Simulation summary

rock-salt LaP by r²SCAN+rVV10 => reflectivity (450 nm) 30 %, reflectivity (550 nm) 31 %, reflectivity (633 nm) 33 %, reflectivity (650 nm) 33 %
Ti$_3$VGa$_2$C$_2$ [P3m1] by DFT (r2SCAN) => occupation n_3d per Ti atom 2.8, occupied Ti 3d band center relative to the Fermi level -2.39 eV, occupation n_3d per V atom 3.8, occupied V 3d band center relative to the Fermi level -2.44 eV, occupation n_4s per Ga atom 1.2, occupied Ga 4s band center relative to the Fermi level -6.03 eV
SrIr4Ga6 [P-6m2] by DFT (r2SCAN) => colour parameter L* 81, a* value 1, CIELAB b* 2, CIELAB chroma C* 2
Sc$_2$NiSn [P2$_1$/m] by DFT (r2SCAN) => small-sphere absorption in water over the 400–700 nm range 17 μm²/μm³, small-sphere absorption in water over the 700–1350 nm range 4.8 μm²/μm³
Rb2LiYBr6 elpasolite [Fm-3m] by r²SCAN+rVV10 => closest Li–Br contact distance 2.67 Å, closest Y–Br contact distance 2.76 Å, closest Rb–Br contact distance 3.84 Å
TlMn$_2$Se$_4$ [P2/m] by r²SCAN+rVV10 => heat of formation -0.65 eV atom⁻¹
CuMg2(PO4)2 [P-1] by r²SCAN shifted to the HSE06 gap => optical absorption edge at 1 μm⁻¹ (direct transitions only) 4.52 eV, calculated offset of the absorption onset above the band gap 0.33 eV, optical absorption edge at 10 μm⁻¹ (direct transitions only) 5.09 eV, optical absorption coefficient for vertical transitions at a wavelength of 589 nm 0.00 per μm, ideal PCE at 0.5 μm absorber thickness (direct transitions only) 0.0 %
Y2ZrPd3Al3 [Amm2] by DFT (r2SCAN) => mean Bader effective charge Q$_B$ of Y 1.66 e, mean Bader effective charge Q$_B$ of Zr 1.58 e, mean Bader effective charge Q$_B$ of Pd -2.39 e, mean Bader effective charge Q$_B$ of Al 0.76 e